Calculated properties

[TASK] MgHfTiO5 [Cmc21]: E_onset (α = 10 μm⁻¹) = 4.636 eV, optical reflectivity at a wavelength of 589 nm = 10.69 %, refractive index at 589 nm = 1.971, Im(ñ) at 589 nm = 0.000, refractive index at 193 nm = 1.971, Im(ñ) at 193 nm = 0.466
[DFT-HSE06] AlInB₄SbAs₅ [Cm] (remark: doubtful: it includes the strain energy of another functional's geometry): energy relative to the composition-weighted average of Al₂B₄SbAs₅ and In₂B₄SbAs₅ in their Cm forms = 16.40 meV/atom
[DFT-PBEsol] Zr₂TiGa₂(101) [P4/mbm], 8.3 Å thin film: net magnetic moment μ = 0.05 μB/atom
[r²SCAN+SOC] Hf₃B₂Bi [P6₃/mmc], neutral Nᵢ, 36-atom supercell, elemental reference states (remark: doubtful: it includes the strain energy of another functional's geometry): formation energy = -1.00 eV
[DFT-r2SCAN] zinc-blende mercury(II) telluride, Sb_Hg, 12.5% Sb substitution: optical reflectivity at a wavelength of 589 nm = 35.07 %, refractive index at 589 nm = 3.310, Im(ñ) at 589 nm = 1.347, refractive index at 193 nm = 1.352, Im(ñ) at 193 nm = 2.015
[DFT-r2SCAN] Y₂ZrN₃(101̄0) [P3̄m1], 11.6 Å thin film: electronic density of states near the Fermi level (within about 0.2 eV) = 0.246 states/eV per atom
[DFT-r2SCAN] SrTe3 [P-421m], (100) surface, 7.8 Å film: computed band gap Eg = 1.10 eV
[optB88-vdW] PtGe₂ (platinum digermanide) [Fm3̄m]: B0 = 102 GPa
[DFT-PBEsol] SrOsO3 [C2/m], (001) surface, 16.4 Å film: specific surface energy = 0.95 J m-2
[DFT-r2SCAN] In2Sn2BiSb [P-4m2]: energy relative to the composition-weighted average of InSnBi and InSnSb in their F4̄3m forms = -1.483 meV/atom
[BEEF-vdW] HfTiV2O8 [Cmmm]: net magnetic moment μ = 0.17 μB/atom
[DFT-HSE06] K₂BaCd₂Te₄(010) [C2/m], 4.6 Å thin film: computed min. direct gap = 2.603 eV
[PBEsol+D3] KInTe₂(100) [I4/mcm], 17.1 Å thin film: ionisation energy = 5.39 eV
[DFT-r2SCAN] BaRuIrAs2 [I-4m2], (100) surface, 8.2 Å film: E_vac − EF = 3.87 eV
[DFT-PBEsol] Fe₄CoGe₂ [R3̄m]: electronic density of states near the Fermi level (within about 0.4 eV) = 0.626 states/eV per atom, electron spin polarization in an energy window around EF = 6.01 %, highest spin moment of any atom = 2.330 Bohr magnetons
[DFT-r2SCAN] Sr₂Ni₂S₅O [Amm2]: average distance between S and its 2 nearest neighbours = 2.307 Å
[DFT-r2SCAN] CaMoSiO5 [C2/c], neutral Ca vacancy, 32-atom cell (remark: doubtful): total magnetic moment per cell = 6 Bohr magnetons
[DFT-HSE06] CdZnGeO4 [Imma], Sb substituting for Zn, 1 in 4 (remark: doubtful: it includes the strain energy of another functional's geometry): energy of substitution = 3.50 eV
[HLE16] YSc₂N₃(100) [P4/nmm], 9.8 Å thin film: ionisation energy = 3.80 eV
[r²SCAN+rVV10] Ba₂LaRuO₆ [P1̄], Mn_Ru, site fraction 1/4 (remark: not the ground state; doubtful: it includes the strain energy of another functional's geometry): energy of substitution = -1.29 eV
[DFT-HSE06] Ag2GeO3 [Cmc21], (100) surface, 4.8 Å film: specific surface energy = 0.31 J m-2
[PBEsol+DMFT] MgLa₂VO₆(112̄0) [R3̄], 5.5 Å thin film: max. long-lived d moment (PM state) = 0.996 Bohr magnetons, maximum instantaneous local moment of a d shell = 1.572 Bohr magnetons
[DFT-r2SCAN] Y₄SiPTe₂ [P2/m]: Debye temperature ΘD from the average sound velocity = 330.8 K
[DFT (LDA)] zinc aluminate spinel [Fd3̄m], Hf_Al, site fraction 1/16: computed max. energy gap near EF = 3.782 eV, computed energy separation between the highest filled and lowest empty states = 0.000 eV
[optB86b-vdW] ordered SrMn₂Si₀.₅Ge₁.₅ [Amm2] (remark: doubtful: the result may owe much to the strain of another method's geometry): net magnetic moment μ = 1.26 μB/atom
[DFT-HSE06] RbCl [R3m]: computed max. energy gap near EF = 6.007 eV, computed energy separation between the highest filled and lowest empty states = 6.007 eV [experiment: RbCl (rocksalt, Fm-3m): band gap = 8.2 eV (80 K, direct, Γ15(3/2)-Γ1 interband threshold, optical absorption)]
[DFT-PBEsol] HfPo(112̄0) [P6₃/mmc], 3.7 Å thin film: specific surface energy = 0.78 J m-2
[r²SCAN+SOC] ordered MgGe₀.₅Si₀.₅N₂ [Pmn2₁], Fe_Si, site fraction 1/4: total magnetic moment per cell = 3.998 Bohr magnetons, highest spin moment of any atom = 3.208 Bohr magnetons, maximum absolute site-resolved orbital moment m_orb = 0.004 Bohr magnetons
[DFT-HSE06] Ga7AlP4As4 [R3m]: computed max. energy gap near EF = 1.978 eV, computed energy separation between the highest filled and lowest empty states = 1.978 eV
[DFT (LDA)] HfPdCuGa(110) [F4̄3m], 6.6 Å thin film (remark: doubtful: it includes the strain energy of another functional's geometry): specific surface energy = 2.11 J m-2
[DFT-HSE06] Fe₂PdAl₂B₂(100) [Cmmm], 5.8 Å thin film: net magnetic moment μ = 0.72 μB/atom
[SOGGA] CeIr₂Sn₂ [P4/nmm] (remark: doubtful: it includes the strain energy of another functional's geometry): ΔEf = -0.50 eV atom⁻¹